Compound; Symmetry; System; Functional; Remark; Result
C₁₂H₈AgN₅O₃; C2; at 1.5 GPa; rVV10; -; mean electron mass 2.15 electron masses
Al₃GaN₃Sb; P3m1; -; HSE06; doubtful: it includes the strain energy of another functional's geometry; energy of formation -0.97 eV per atom
Cu₂KPSe₄; I222; -; r2SCAN; -; "density 4.183 g/cm³; mean distance to the nearest neighbour 2.394 Å; lattice constant a 6.331 Å; lattice constant b 7.638 Å; lattice constant c 8.424 Å; mean distance from the Cu site to its 2 nearest neighbours 2.296 Å"
CrB-type GaLa; -; -; HISS; -; "density of states within about 0.2 eV of the Fermi level 0.517 states/eV per atom; mean Fermi velocity 2.653 10⁵ m/s"
In₂Ag₂Au₇; C2/m; -0.5% uniaxial strain along [001]; r2SCAN; -; "lattice constant a 9.268 Å; lattice constant b 9.817 Å; lattice constant c 5.317 Å; density 14.27 g/cm³; mean distance to the nearest neighbour 2.774 Å; shortest distance from Au to its first shell of neighbours 2.734 Å"
IrNiCu2; C2/m; +2% biaxial strain in the (100) plane; PET-OMat-S (machine-learned potential); -; volume 12.6 Å³ per atom
PbAlBa₂S₆; P4/mmm; -; r2SCAN; -; "reflectance at 589 nm 13.62 %; refractive index at 589 nm 1.815; extinction coefficient at 589 nm 0.693; refractive index at 193 nm 2.050; extinction coefficient at 193 nm 1.863"
InMg₅Ag₄; P4/mmm; -; vdW-DF-cx; doubtful: it includes the strain energy of another functional's geometry; energy of formation -0.21 eV per atom
Ge₃Pb₈C; P3m1; -; v2-sregTM; -; density of states within about 0.4 eV of the Fermi level 0.312 states/eV per atom
monoclinic zinc tungstate; -; -1% biaxial strain in the (010) plane; r2SCAN; -; "energy relative to the unstrained cell 1.853 meV/atom; mean in-plane stress, positive in tension -2.724 GPa"
CdCuCoCr; P4/nmm; on the lattice of CrCoCuIn; PBEsol; -; net moment 0.78 μB per atom
Mn₂C; Pnnm; +1.6% uniaxial strain along [010]; PBEsol; -; "density of states within about 0.2 eV of the Fermi level 1.197 states/eV per atom; spin polarisation near the Fermi level 40.66 %; largest spin moment on one atom 1.603 μB; magnetocrystalline anisotropy (positive for an easy axis) -0.110 meV/atom; magnetocrystalline anisotropy per volume (positive for an easy axis) -1.873 MJ/m³; orbital moment of the most magnetic element 0.006 μB"